Calculated properties

PBE gives a free-standing 2D crystal of LaYGeI₂ (biaxial strain ε_∥ = -0.75%) an energy difference ΔE with respect to the unstrained lattice of 0.968 meV atom⁻¹ and a mean normal membrane stress (tension positive) of -0.575 N/m.
PET-OMat-S (machine-learned potential) predicts that TiPtNi2Si8 [Cmmm] has a lowest zone-center optical phonon frequency (negative if imaginary) of -100.2 1/cm.